Task: estimate the r2SCAN molecular dynamics result for the O PKA in Si2N2O (single 15.7 eV recoil event, 200-atom sinoite supercell with a > b > c at 0 K, struck atom 2-fold coordinated by Si, momentum along [-0.15 1 0.99], at 64° to the direction of a bonded atom, initial line of flight passing 0.7 Å from the O atom 3.3 Å ahead).
Answer: potential energy over the perfect crystal's (at 28.48 fs) 10.26 eV, potential energy over the perfect crystal's (at 41.82 fs) 12.33 eV, potential energy over the perfect crystal's (at 62.89 fs) 12.89 eV, potential energy over the perfect crystal's (at 93.68 fs) 11.96 eV, potential energy over the perfect crystal's (at 138.55 fs) 11.32 eV and potential energy over the perfect crystal's (at 209.64 fs) 10.75 eV